Computed values

| formula | symmetry | system | theory | remark | result |
|---|---|---|---|---|---|
| amorphous SiO<sub>2</sub> surface carrying 4.1 × 10¹⁴ OH/cm² | - | band of the O-H stretch of hydrogen-bonded OH bonded to Si (the higher in wavenumber of 2 such; one mode per cell) at the reacting site before the step (O)2Hf(NEtMe)2* + H2O → (O)2Hf(NEtMe)(OH)* + HNEtMe (earlier: Hf(NEtMe)4 binds at O-H and loses NEtMe as HNEtMe, then the grafted group loses NEtMe as HNEtMe to another O-H), 1.5 nm² cell | r2SCAN+rVV10 | such values missed their lab check in r2SCAN+rVV10; one small patch, and a learned potential made the glass | harmonic wavenumber 3593 cm-1; harmonic wavenumber with D in place of H 2621 cm-1 |
| Ti3SiC2 | P63/mmc | K migration by the vacancy mechanism, on Si's site, paired with a vacancy of Si | r²SCAN | not checked against measurements | solute-vacancy binding energy (positive if they attract) -0.07 eV |
| germanium | - | bismuth–carbon defect pair (BiGe–CGe), at the measured lattice, charge -1 | r²SCAN | such values missed their lab check; one k-point can split like atoms by about 0.3 eV | initial-state Ge 2p binding-energy shift from the perfect crystal (one atom 2.5 Å from the defect's centre) -0.03 eV; initial-state Ge 2p binding-energy shift from the perfect crystal (mean over 2 atoms 2.6 Å from the defect's centre) -0.04 eV; initial-state Ge 2p binding-energy shift from the perfect crystal (one atom 3.5 Å from the defect's centre) -0.25 eV; initial-state Ge 2p binding-energy shift from the perfect crystal (mean over 2 atoms 3.6 Å from the defect's centre) -0.36 eV; initial-state Ge 2p binding-energy shift from the perfect crystal (mean over 5 atoms 3.9 Å from the defect's centre) -0.06 eV; initial-state Ge 2p binding-energy shift from the perfect crystal (one atom 4.6 Å from the defect's centre) -0.27 eV |
| 4H-SiC | P63mc | Ga on Si's site next to N on C's site, 4H polytype, charge 0, on the Si site with 4 C at 1.89 to 1.90 Å and the C site with 4 Si at 1.88 to 1.90 Å, atom: C with 3 Si at 1.85 to 1.86 Å and 1 Ga at 1.97 Å, 2.0 Å from the defect | r2SCAN ΔSCF | such values missed their lab check | core-level C 1s binding-energy shift (relative to the same site in the perfect crystal) -0.43 eV; core-level C 1s binding-energy shift (relative to the mean over C's sites in the perfect crystal) -0.41 eV; initial-state part of the C 1s shift (relative to the same site in the perfect crystal) -0.38 eV; final-state (screening) part of the C 1s shift (relative to the same site in the perfect crystal) -0.05 eV |
| SiH<sub>2</sub>I<sub>2</sub> on Si-terminated CoSi<sub>2</sub>(111) with 6.3 preadsorbed CH<sub>2</sub>CHCH<sub>2</sub> per nm² | - | 1.12 nm² cell | r2SCAN+rVV10//rev-vdW-DF2 | the same calculation in rev-vdW-DF2 missed its lab check on clean surfaces; the surface itself rearranges; the search may have missed a lower arrangement of the layer | adsorption energy (negative if bound) -0.49 eV; change in adsorption energy from the clean surface (positive if weaker) 0.04 eV |
| diffusion of the pair of substitutional S and a vacancy on Al sites along the Σ5 (310)[001] symmetric tilt grain boundary in θ-CuAl2 | - | - | r²SCAN | not checked against measurements; a path might leave an antisite behind | migration barrier (along [1-30]) 2.49 eV; migration barrier in the easiest direction minus the bulk's 0.61 eV; migration barrier in the easiest direction minus the bulk's, plus the segregation energy -1.01 eV |
| amorphous As2Se3 | - | one Ar atom, at one cell's bottleneck, centred 1.71 Å from the nearest atom of the undisturbed glass, closest contact Ar to As 3.07 Å, at the transition state | r2SCAN+rVV10 | a learned potential made the glass; a lower path may be missing; the top is approximate, as no saddle converged | Bader charge of Ar -0.03 e; largest displacement of an atom of the glass 2.16 Å; strain energy of the glass 0.84 eV |
| RuSi | Pm-3m | interstitial Al | PBEsol on r2SCAN geometries | not checked against measurements; it pushes an atom of Si off its site | solution energy (against bulk Al) 5.85 eV |